Computed values

Task: estimate the vdW-DF-C09 result for the Ir2RuW3(101) surface [P4/mmm] (10.7 Å film).
Answer: electronic density of states near the Fermi level (within about 0.2 eV) 0.854 states/eV per atom

Task: estimate the hybrid DFT (HSE06) result for the WNbTa2C2(11-20) surface [P3m1] (7.7 Å film) (remark: doubtful: it includes the strain energy of another functional's geometry).
Answer: surface energy σ 3.7 J/m²

Task: estimate the SCAN result for a hafnium-for-titanium substitution (Hf_Ti) in W2Ti [Fd-3m] (1 in 8).
Answer: electronic density of states near the Fermi level (within about 0.4 eV) 0.505 states/eV per atom

Q: What does DFT (r2SCAN) give for the Mo6Ta5Zr(001) surface [Immm] (20.4 Å film)?
A: The surface energy σ is 2.9 J/m².

Q: What does r2SCAN+D3(BJ) give for a selenium-for-tellurium substitution (Se_Te) (site 5 of 5) in Cd4MgTe5 [R3m] (1 in 20) (remark: doubtful: it includes the strain energy of another functional's geometry)?
A: The substitution energy E_sub is -0.4 eV.

Task: estimate the SOGGA result for Ge5Si5C2 [P1].
Answer: electronic density of states near the Fermi level (within about 0.4 eV) 0.159 states/eV per atom

Task: estimate the revM06 result for a titanium-for-zinc substitution (Ti_Zn) in Ga2ZnO4 spinel (25% Ti) (remark: doubtful: the moment doesn't fit the electron count, so bands are partly filled on this k-mesh).
Answer: computed widest band gap in the vicinity of the Fermi level 3.926 eV, computed energy gap between occupied and unoccupied states 0.000 eV, total magnetic moment per cell 1.75 μB and maximum local spin moment 1.511 μB

Task: estimate the DFT (r2SCAN) result for the CuPtCo(100) surface [I4mm] (4.0 Å film).
Answer: surface energy σ 2.1 J/m²

Q: What does DFT (PBEsol) give for the AuMgP(11-20) surface [P3m1] (8.2 Å film)?
A: The conduction band minimum below the vacuum level is 4.1 eV.

Task: estimate the MS0 result for the (010) surface of In2CrTeO8 [Cmmm] (6.9 Å film).
Answer: net magnetic moment μ 0.2 μ_B/atom

Task: estimate the DFT (PBEsol) result for the (010) surface of LaNbO4 [P2/c] (11.3 Å film).
Answer: surface energy σ 1.1 J/m²

Task: estimate the DFT (PBEsol) result for a neutral missing calcium atom (v_Ca) in In8RhCa2 [P4/mmm] (33-atom cell).
Answer: electronic density of states near the Fermi level (within about 0.4 eV) 0.419 states/eV per atom

Q: What does hybrid DFT (HSE06) give for a neutral missing vanadium atom (Va_V) (site 4 of 5) in V5O12 [P1] (34-atom cell) (remark: doubtful: the cell, or its vacuum, may be too small for this result)?
A: The computed widest band gap in the vicinity of the Fermi level is 2.689 eV, the computed energy gap between occupied and unoccupied states is 2.689 eV, the total magnetic moment per cell is 3 μB and the maximum local spin moment is 1.887 μB.

Q: What does WC give for the (001) surface of Y3Se2S2 [C2/m] (13.6 Å film) (remark: doubtful: it includes the strain energy of another functional's geometry)?
A: The surface energy σ is 0.5 J/m².

Q: What does hybrid DFT (HSE06) give for the Ni2SrSi2(101) surface [I4/mmm] (7.5 Å film) (remark: doubtful: it includes the strain energy of another functional's geometry)?
A: The surface energy σ is 1.0 J/m².

Task: estimate the HSE12 result for In4CdP4Se [R3m].
Answer: computed min. direct gap 1.499 eV